First-principles data

| crystal | system | functional | remark | result |
|---|---|---|---|---|
| fluorine-terminated silicon (110) with one Si-F bond per top-layer atom | etch step (*Si)(*SiF)2SiF + H2O(g) → (*Si)(*SiF)SiF(OH) + *SiHF (H2O breaking the Si-Si chain bond), in-plane cell area of 1.25 nm² | transition-state theory on r²SCAN+rVV10 | this method missed its lab check on barriers | base-10 logarithm of the reaction rate in s⁻¹ per unoccupied site, starting from the gaseous reactant at 1 Torr and 25 °C -37.6; base-10 logarithm of the reaction rate in s⁻¹ per unoccupied site, starting from the gaseous reactant at 1 Torr and 250 °C -20.4; base-10 logarithm of the reaction rate in s⁻¹ per unoccupied site, starting from the gaseous reactant at 1 Torr and 600 °C -11.0; log10 k (k in s⁻¹, reaction from the adsorbed state, 25 °C) -34.2; log10 k (k in s⁻¹, reaction from the adsorbed state, 250 °C) -14.4; log10 k (k in s⁻¹, reaction from the adsorbed state, 600 °C) -3.9 |
| silanol-terminated SiO₂(101) in the α-cristobalite structure, αOH = 4.9 OH/nm² (single silanols only) | reaction O-SiMe3* + HfCl4 → O-HfCl3* + SiMe3Cl (inhibitor's displacement; following O-H* + SiMe3(NMe2) → O-SiMe3* + HNMe2; the grafted Si is bonded to one O of the surface), surface supercell of 1.63 nm² | transition-state theory on r²SCAN+rVV10 | not checked against measurements | log₁₀ of the rate of crossing the barrier from the gas, per free site, in s⁻¹, at p = 1 Torr and T = 200 °C -10.8; log₁₀ of the rate of crossing the barrier from the gas, per free site, in s⁻¹, at p = 1 Torr and T = 300 °C -9.0; log₁₀ of the rate of crossing the barrier from the gas, per free site, in s⁻¹, at p = 1 Torr and T = 400 °C -7.7; log10 of the surface reaction rate constant in s⁻¹, starting from the adsorbed state, at 100 °C -14.9; log10 of the surface reaction rate constant in s⁻¹, starting from the adsorbed state, at 200 °C -9.4; log10 of the surface reaction rate constant in s⁻¹, starting from the adsorbed state, at 300 °C -5.7 |